Simulation summary

With r2SCAN+rVV10 shifted to the HSE06 gap, we obtain for C12H12N2O8S in P-1 an E_onset (direct absorption, α = 1/μm) of 4.40 eV, a theoretical absorption onset relative to the band gap of 0.24 eV, an E_onset (direct absorption, α = 10/μm) of 5.27 eV, an α_direct at λ = 589 nm of 0.00 per μm and a photovoltaic efficiency limit of a 0.5 μm film from direct optical transitions of 0.0 %.
Calculations on triclinic Ca4SiN4 in P-1 with r2SCAN shifted to the HSE06 gap yield an E_onset (direct absorption, α = 1/μm) of 3.00 eV, a theoretical absorption onset relative to the band gap of 0.31 eV, an E_onset (direct absorption, α = 10/μm) of 3.40 eV, an α_direct at λ = 589 nm of 0.00 per μm and a photovoltaic efficiency limit of a 0.5 μm film from direct optical transitions of 4.3 %.
With r2SCAN+rVV10 shifted to the HSE06 gap, we obtain for trigonal NaInGa2Br8 in P-3 an E_onset (direct absorption, α = 1/μm) of 5.04 eV, a theoretical absorption onset relative to the band gap of 0.22 eV, an E_onset (direct absorption, α = 10/μm) of 5.22 eV, an α_direct at λ = 589 nm of 0.00 per μm and a photovoltaic efficiency limit of a 0.5 μm film from direct optical transitions of 0.0 %.
Calculations on K3CeAc2S6 in C2/m with r2SCAN+rVV10 shifted to the HSE06 gap yield an E_onset (direct absorption, α = 1/μm) of 3.25 eV, a theoretical absorption onset relative to the band gap of 0.02 eV, an E_onset (direct absorption, α = 10/μm) of 5.45 eV, an α_direct at λ = 589 nm of 0.00 per μm and a photovoltaic efficiency limit of a 0.5 μm film from direct optical transitions of 1.2 %.